Calculated properties

When Na5PO4Te (space group P4/nmm) is calculated with BEEF-vdW, the bulk modulus is 37 GPa.

When Pt3CuAl2 (space group P3m1, #156) is calculated with DFT-HSE06, the bulk modulus is 172 GPa.